1. Co-Ni compound CoNi3 (P4/mmm, #123), (110) surface plane, 5.2 Å thick film: vdW-DF2 (remark: doubtful: it includes the strain energy of another functional's geometry) surface energy γ 2.03 J m-2
2. Y-Pd-Cu compound Y6PdCu5 (Cmmm, #65), (010) surface plane, 14.6 Å thick film: r2SCAN surface energy γ 1.17 J m-2
3. Pd-In compound PdIn2 (Fddd, #70), (100) surface plane, 8.2 Å thick film: vdW-DF-cx (remark: doubtful: it includes the strain energy of another functional's geometry) surface energy γ 1.02 J m-2
4. Sc6PAs5 (C2/m, #12), (010) surface plane, 17.1 Å thick film: SG4 (remark: doubtful: it includes the strain energy of another functional's geometry) surface energy γ 1.49 J m-2